Simulation summary

[PET-OMat-S (machine-learned potential)] tetragonal Nb5MnGe2 (P-4m2, #115): transverse elastic wave velocity in the polycrystal = 2.923 km s⁻¹, elastic-constant Debye temperature T_D = 383.4 K